wurtzite BeTe by GGA-PBEsol → bulk elastic modulus 61 GPa; vs experimental value: BeTe (F-43m): bulk modulus 66.8 GPa
trigonal Al2LaSb2 in P-3m1, at the lattice parameters of LaAl2Ge2 by WC → density of states N(E) averaged over approximately E_F ± 0.2 eV 0.599 states/eV per atom
CdHg3S4 in P-43m by GGA-PBEsol → mean atomic volume 25 Å^3/atom
cubic OZn in F-43m, (001) biaxial strain, ε = +0.75% by SCAN → E_strained − E_unstrained 0.655 meV per atom, half-trace of the in-plane stress tensor (compression negative) 1.213 GPa
rhombohedral GeP3 in R-3m by GGA-PBEsol → 300 K lattice-scattering resistivity in the basal plane 34.70 uOhm cm, c-axis ρ_e-ph at 300 K 15.72 uOhm cm, EPC constant λ 0.396, mean free path of electrons at 300 K 10.03 nm
orthorhombic HfSiTa in Ima2 by MACE-MPA-0 (machine-learned potential) → mean atomic volume 17 Å^3/atom
tetragonal N3VZr2 in I4/mmm by DFT-LDA (remark: not the ground state) → total magnetic moment per atom 0.0 μB/atom
La2O2Se in P-3m1, +1.5% uniaxial strain along [0001] by GGA-PBEsol (remark: without LO-TO splitting) → ω_max(Γ) 375 cm^-1